First-principles data

* anatase (TiO2), N replacing O, total magnetic moment 0 μB for q = +7 and 1 μB for q = +6: HISS (remark: it has rearranged away from the named sites; the same atoms are lower as another defect; one charge is never the lowest (negative U); an unsure charge correction) generalized coordinate change ΔQ, charge states +7/+6 4.46 amu^½ Å, largest atomic displacement between the +7 and +6 charge states 0.55 Å
* α-quartz SiO2 (space group P3221), C on O's site next to Mg on Si's site, in its lowest form at each charge: DD-r²SCAN (remark: depends on the cell's size; the supercell may bias an open shell's anisotropy; not checked against measurements) lowest principal elastic dipole moment at charge +1 and EF = Ev (positive sign: defect expands the lattice) -22.8 eV, P2 (principal elastic dipole components ordered P1 ≤ P2 ≤ P3, positive = expansive), q = +1, EF = E_VBM -14.0 eV, maximum principal elastic dipole, charge +1, EF − E_VBM = 0 (positive for expansion) 13.7 eV
* gaseous SePh2⁺, doublet, cation of: diphenylselenium: ωB97X-D3(BJ) Hirshfeld atomic charge of Se 0.41 e, Hirshfeld charge on each phenyl ligand 0.29 e, Hirshfeld spin population ρ_spin(Se) 0.56, Hirshfeld spin population on each phenyl ligand 0.22
* amorphous In-Zn mixed oxide with a molar In-to-Zn ratio of 1:5, O atom (bonded to 4 Zn; 3.04 Å from the defect) at an O vacancy (charge 0; the missing O was bonded to 2 In and 2 Zn; nearest metals Zn at 1.7 Å, In at 1.9 Å, In at 2.3 Å, Zn at 2.3 Å and Zn at 2.9 Å): r²SCAN (remark: not checked against measurements; a learned potential made the glass; it may ionize in a larger cell; with the core hole its sign may differ) O 1s BE shift (initial state only) vs. mean O BE of the defect-free film -0.41 eV, ΔEB(O 1s, initial state) with respect to the same site in the defect-free cell 0.01 eV
* an intermediate of the gas-phase oxidative addition Rh(EtCp) + PH3 → RhH(EtCp)(PH2), triplet, with both the old and the new bonds: ωB97M-V//ωB97X-D3(BJ) (remark: not checked against measurements) ΔH(298 K) relative to separated reactants -101.1 kJ mol⁻¹
* hydroxylated m-ZrO2(-111) with 4.5 bridging OH/nm², band of the antisymmetric Hf-O stretch of O bonded to Hf and Zr (mixed with the Zr-O stretch of O bonded to Hf and Zr; antisymmetric Zr-O stretch of O bonded to Hf and three Zr; 2 modes per cell) at the reacting site after the step O-H* + O-HfCl3* → (O)2HfCl2* + HCl (earlier: HfCl4 binds at O-H and loses Cl as HCl), cell area 1.3 nm²: rev-vdW-DF2 (remark: such values missed their lab check in r2SCAN+rVV10; the product may have lower forms; less sure, as it couples to atoms that were held) intensity-weighted average harmonic wavenumber 540 1/cm
* TiN (titanium nitride) (space group Fm-3m, no. 225), Sb replacing Ti, Δμi ≤ 0 and vacancy E_f ≥ 0 as the only bounds on the rich limits, no limits from other compounds: RPBE on r²SCAN geometries (remark: not checked against measurements) solution energy of Sb under Ti-rich conditions, relative to bulk Sb 6.81 eV, solution energy of Sb under N-rich conditions, relative to bulk Sb 5.05 eV
* the aqueous cleavage of the Si-N bond of Si(NH2)(OH)2-NH2 (a cluster model of silicon nitride) by HO2⁻ (keeping its O-O bond), 3 further explicit waters, etchant at 1 mol/L, associative path: LC-ωPBE-D3(BJ)/SMD//B3LYP-D4 (remark: this method missed its lab check; the change with temperature is unreliable; ωB97M-V's Si-N barriers are far below those from measured etch rates) log10 of the Eyring rate constant per bond (s⁻¹) at 80 °C and 1 M etchant 6.1
* the aqueous cleavage of the Si-O bond of Si(OSiH3)F2-OSiH3 (a cluster model of SiO2) by HF2⁻, no further explicit waters, etchant at 1 mol/L, associative path: PBE0-D3(BJ)/SMD//B3LYP-D4 (remark: this method missed its lab check; with so few waters the separated reactants lie too high, so the etchant seems too reactive) Gibbs energy change ΔG for forming the prereaction complex from the separated reactants at 25 °C 17.9 kJ mol⁻¹, relative Gibbs energy of TS1 (Si-F formation, 25 °C, separated reactants taken as zero) 19.2 kJ mol⁻¹, G(first intermediate, adduct) − G(separated reactants) at 25 °C -2.7 kJ mol⁻¹, ΔG(TS2, Si–F formation + H transfer) vs. separated reactants at 25 °C 66.3 kJ mol⁻¹, ΔG of the second intermediate vs. separated reactants (adduct, 25 °C) 9.2 kJ mol⁻¹, Gibbs energy of the third reaction intermediate (adduct) minus the summed Gibbs energies of the individual reactants at 25 °C 5.7 kJ mol⁻¹
* monoclinic Ga2O3, Ga vacancy adjacent to S replacing O, CN(Ga site) = 4 O at 1.84 Å on average, CN(O site) = 3 Ga at 1.87 Å on average, total moment 0 μ_B in the +3 charge state and 1 μ_B in the +2 charge state: DD-r²SCAN (remark: it has rearranged away from the named sites; the same atoms are lower as another defect; one charge is never the lowest (negative U); one vibration describes it poorly; such values missed their lab check) HR factor, q = +3, starting at the q = +2 geometry 89, effective vibrational energy ħΩ of the charge +3 state along the +3/+2 configuration coordinate 17 meV, effective vibrational energy ħΩ of the charge +2 state along the +3/+2 configuration coordinate 22 meV
* 2H-MoTe2 (P63/mmc) with a substitutional Nb_Mo density of 5.4×10²⁰ cm⁻³ (4.17% of the Mo sublattice), bulk layered structure, periodically repeated neutral impurities, r2SCAN+rVV10 lattice of the pure host, spin-orbit coupling not included: HSE06 on r²SCAN+rVV10 geometries (remark: this method missed its lab check) conductivity effective mass of the undoped host with the same number of holes in the rigid-band model 1.12 m0, unscreened intraband plasma energy ħω_p of the dopant-free host with the Fermi level rigidly shifted to the same hole density 0.814 eV
* Os (space group P6_3/mmc, no. 194), Ir in solid solution: optB86b-vdW on r²SCAN geometries (remark: the same calculation in r2SCAN missed its lab check on differences between solutes) Q_vac (equilibrium, from the most stable site) 6.24 eV